Calculated properties

With r2SCAN, we obtain for Al₃RhS₆ [R3̄] a highest longitudinal-optic (LO) polar mode frequency of 438 1/cm. With HSE06 with spin–orbit coupling, we obtain for stannite-type Cu₂CdSnS₄ a thermopower S (undoped, T = 600 K) of -577 uV/K and a thermopower S (undoped, T = 900 K) of -361 uV/K.